Mg3CuZn5 in P-3m1; r²SCAN; magnetic moment 0.0 μB per atom
Cs3Cd2I2Br5 in I4/mmm; GGA-PBEsol; magnetic moment 0.0 μB per atom
SrPoF4 in I4/mcm; r²SCAN; magnetic moment 0.0 μB per atom
H4BIO4 in P21; r2SCAN+D4; magnetic moment 0.0 μB per atom
RbCO2Cl in C2/m; HSE06; magnetic moment 0.0 μB per atom
CoAsO4 in I41md; GGA-PBEsol; magnetic moment 0.0 μB per atom
Li6Au3In2Sb in I-4m2; r²SCAN; magnetic moment 0.0 μB per atom
RbBi2F7 in Cmcm; r²SCAN; magnetic moment 0.0 μB per atom